Simulation summary

Sr₂Pt₃AuGe₄ [P4̄m2, No. 115], neutral Ge-site vacancy (V_Ge) (site 2 of 3), supercell of 30 atoms
functional: DFT (PBEsol)
density of states within about 0.4 eV of the Fermi level: 0.453 states/eV per atom

Pt₃Ni₅ [R3m, No. 160], (112̄0) facet, t_film = 5.3 Å
functional: DFT (PBEsol)
magnetic moment: 0.6 μB/atom

BaPbCl₄ [P4/mmm, No. 123], neutral Ba antisite on the Pb site (Ba_Pb), 24-atom cell, μ_i = μ_i(pure element)
functional: BLYP
formation energy: -4.5 eV

Pd₂NiAu [R3̄m, No. 166], (101̄0) facet, t_film = 6.4 Å
functional: DFT (r2SCAN)
mean distance to the nearest neighbour: 2.574 Å
distance between the film's outermost nuclei: 5.946 Å
shortest distance between two atoms: 2.407 Å

MgCdZn₂Te₄ [P3m1, No. 156], Bi at the Te position (Bi_Te) (next to 4 Zn), 1 out of 16
functional: DFT (PBEsol)
remark: doubtful: the moment doesn't fit the electron count, so bands are partly filled on this k-mesh
net spin moment of the cell: 0.555 μB
largest spin moment on one atom: 0.105 μB

Hf4In2BN [P-3m1], Zn substituting for In, 1 in 8
functional: DFT (r2SCAN)
substitution energy: 0.7 eV

Fe2Ir9Ni [P4/mmm]
functional: DFT (r2SCAN)
density of states within about 0.4 eV of the Fermi level: 1.135 states/eV per atom

SrMgPd₂ [R3̄m, No. 166], (112̄0) facet, t_film = 9.0 Å
functional: DFT (r2SCAN)
mean distance to the nearest neighbour: 2.754 Å
distance between the film's outermost nuclei: 6.735 Å
shortest distance between two atoms: 2.622 Å

IrRhNi₂ [I4̄m2, No. 119], (100) facet, t_film = 3.6 Å
functional: DFT (r2SCAN)
mean distance to the nearest neighbour: 2.444 Å
distance between the film's outermost nuclei: 2.004 Å
shortest distance between two atoms: 2.412 Å

BeAg₂SiTe₄ [I4̄, No. 82]
functional: DFT (LDA)
volume: 26 Å³/atom

W₃ReS₂Se₆ [Pm, No. 6], neutral Se-site vacancy (V_Se) (site 1 of 6), supercell of 24 atoms
functional: r²SCAN+rVV10
mean outward shift of the defect site's first shell of neighbours: -0.061 Å
largest shift of a host atom: 0.170 Å

Ti4SnC2P [P-6m2], (11-20) surface, 7.9 Å film
functional: r²SCAN+D3(BJ)-ATM
density of states within about 0.2 eV of the Fermi level: 0.428 states/eV per atom

SrRh4Ga6 [P-6m2], neutral Rh interstitial, 33-atom cell, from the pure elements
functional: MACE-MPA-0 (machine-learned potential)
formation energy: 1.1 eV

AgZnAsO4 [I-4]
functional: DFT (LDA)
mean electronic relative permittivity: 3.861
long-wavelength refractive index (mean over directions): 1.965

MoCoNi₂ [Cmcm, No. 63], (001) facet, t_film = 4.1 Å
functional: EAM (force field)
surface energy: 1.7 J/m2

B₂NAs [C2, No. 5]
functional: HSE06@PBE
calculated smallest direct gap: 2.407 eV

AuSnSb [P2₁3, No. 198], (001) facet, t_film = 10.0 Å
functional: DFT (PBEsol)
density of states within about 0.2 eV of the Fermi level: 0.341 states/eV per atom

K2TiWN4 [I-4], neutral Ti-on-W antisite, 40-atom cell
functional: DFT (r2SCAN)
net spin moment of the cell: 2 μB
largest spin moment on one atom: 0.275 μB

TaMn₂B₄ [Immm, No. 71], (010) facet, t_film = 7.8 Å
functional: DFT (PBEsol)
magnetic moment: 0.5 μB/atom

ScInCrF₆ [C2, No. 5], (100) facet, t_film = 11.6 Å
functional: r²SCAN+rVV10
ionization potential: 5.2 eV

Y3In3Ga2N8 [Pm]
functional: DFT (r2SCAN)
lattice constant a: 6.121 Å
lattice constant b: 3.569 Å
lattice constant c: 11.37 Å

Ti₂Co₃Ge [P6₃/mmc, No. 194], (101̄0) facet, t_film = 8.3 Å
functional: HISS
remark: doubtful: it includes the strain energy of another functional's geometry
surface energy: 2.8 J/m2

Mo2SSe2Te [Pmn21], neutral Te vacancy, 24-atom cell, from the pure elements
functional: optB88-vdW
remark: doubtful: it includes the strain energy of another functional's geometry
formation energy: 1.9 eV

Pd₃RhNi [Cm, No. 8]
functional: DFT (r2SCAN)
volume: 14 Å³/atom

Cs₄RbCuSb₂ [R3̄m, No. 166]
functional: SevenNet-0 (machine-learned potential)
volume: 47 Å³/atom

CsCaBr₃ [Cmcm, No. 63], (100) facet, t_film = 4.3 Å
functional: hybrid DFT (HSE06)
surface energy: 0.2 J/m2

BaMnZnF₆ [P312, No. 149], neutral Xe in an interstitial position (Xeᵢ), supercell of 27 atoms
functional: PBEsol+SOC
net spin moment of the cell: 15 μB
largest spin moment on one atom: 4.522 μB
largest orbital moment on one atom, in size: 0.000 μB

SrAu₂SiSe₄ [I222, No. 23], (010) facet, t_film = 19.3 Å
functional: DFT (PBEsol)
surface energy: 0.3 J/m2

Ca₂SnSe₄ [Cmmm, No. 65], neutral Se antisite on the Sn site (Se_Sn), 28-atom cell, μ_i = μ_i(pure element)
functional: DFT (PBEsol)
formation energy: 1.6 eV

Ba₃SrAg₄As₂Sb₂ [Cm, No. 8]
functional: DFT (r2SCAN)
mean distance from Ba to its 12 nearest neighbours: 3.557 Å
mean distance from Sr to its 12 nearest neighbours: 3.495 Å

IrAg2CuAl4 [P3m1], neutral Ir-on-Al antisite (next to 3 Ir), 32-atom cell
functional: DFT (PBEsol)
density of states within about 0.4 eV of the Fermi level: 0.294 states/eV per atom

NbTi2Si2C5 [P3m1], neutral C vacancy (next to 3 Nb and 1 Si), 30-atom cell, from the pure elements
functional: vdW-DF2
remark: doubtful: it includes the strain energy of another functional's geometry
formation energy: 0.3 eV